Computed values

Q: What does harmonic transition-state theory on optB88-vdW//rev-vdW-DF2 give for scission of surface-bound CCHC(O)CHC into surface-bound CCHCO and CHC on Ru(0001) (remark: the same calculation in rev-vdW-DF2 missed its lab check on barriers)?
A: The 200 °C forward rate constant, log10(k/s⁻¹) is 1.6, the 300 °C forward rate constant, log10(k/s⁻¹) is 3.7, the 400 °C forward rate constant, log10(k/s⁻¹) is 5.2 and the log10 of the reverse rate coefficient in s⁻¹ per surface site at 300 °C, for unit coverages of the reacting species is 4.2.